ferroelectric orthorhombic hafnium oxide, O self-interstitial complexed with an O self-interstitial, spin-1/2 center with charge -1 and roughly C1 symmetry by PBEsol on HSE06 geometries (remark: this charge is never the stable one; the electron may be partly the host's own) → net spin magnetization summed over all Hf sites 0.00 electrons, net spin magnetization summed over all O sites 0.99 electrons